compound; case; functional; remark; result
the aqueous cleavage of the Zr-O bond of Zr(OH)3-OZr(OH)3 (a cluster model of ZrO2) by two HF; 3 further explicit waters, etchant at 1 mol/L, its parts already together, a path on which the metal first binds the new group; ωB97M-V/SMD//B3LYP-D4; "this method missed its lab check; includes the metal's uptake of water; the metal may hold too few waters; forms with a further bridge, which can be much lower, were left out"; "Gibbs energy of the first transition state relative to the separated reactants (Zr-F forms, 25 °C) -66.6 kJ/mol; Gibbs energy of the second intermediate relative to the separated reactants (with the bond whole and a new group other than water on the metal, 25 °C) -139.4 kJ/mol; Gibbs energy of the third transition state relative to the separated reactants (Zr-F forms, 25 °C) -107.0 kJ/mol; Gibbs energy of the third intermediate relative to the separated reactants (with the bond whole and a new group other than water on the metal, 25 °C) -184.7 kJ/mol"
OH⁻-mediated Si–P bond cleavage in SiF3–PH2 in water, a cluster model of phosphorus-doped silicon; 3 further explicit waters, etchant at 1 mol/L, associative path; r²SCAN-D4/SMD//B3LYP-D4; "this method missed its lab check; no saddle was found, so a constrained structure stands in for it"; Gibbs energy of the first transition state relative to the separated reactants (Si-O forms and H transfer, 25 °C) 35.2 kJ/mol
aqueous hydrolysis of the Si-O bond of the silicon cluster model SiH(SiH3)2-OH; 3 further explicit waters, in pure water, associative path; DLPNO-CCSD(T)/CBS//B3LYP-D4 plus ωB97M-V/SMD solvation; "this method missed its lab check; in ωB97M-V/SMD it lies below a neighboring minimum, so is no barrier from that side"; "Gibbs energy of the first transition state relative to the separated reactants (Si-O forms and 2 H transfers, 25 °C) 103.2 kJ/mol; Gibbs energy of the second transition state relative to the separated reactants (H transfer, 25 °C) 101.0 kJ/mol"
the aqueous oxidation of the Ge-Si bond of GeH2(OH)-SiH3 (a cluster model of SiGe) by H2SO5; 3 further explicit waters, etchant at 1 mol/L, its parts already together, multistep oxidation; PBE0-D3(BJ)/SMD//B3LYP-D4; "this method missed its lab check; in ωB97M-V/SMD it lies below a neighboring minimum, so is no barrier from that side"; Gibbs energy of the first transition state relative to the separated reactants (Si-O forms and 2 H transfers, 25 °C) 62.7 kJ/mol
In-N bond breaking by H3PO4(aq) in InN modeled as an In(OH)2(H2O)-NHIn(OH)2(H2O) cluster; 3 further explicit waters, etchant at 1 mol/L, a path on which the metal first binds the new group; PBE0-D3(BJ)/SMD//B3LYP-D4; "this method missed its lab check; includes the metal's uptake of water; the metal may hold too few waters; forms with a further bridge, which can be much lower, were left out"; "Gibbs energy of the first transition state relative to the separated reactants (In-O forms, 25 °C) -60.7 kJ/mol; Gibbs energy of the intermediate relative to the separated reactants (with the bond whole and a new group other than water on the metal, 25 °C) -102.7 kJ/mol; Gibbs energy of the second transition state relative to the separated reactants (In-N breaks and H transfer, 25 °C) -30.2 kJ/mol; Gibbs energy of the product complex relative to the separated reactants (25 °C) -110.0 kJ/mol"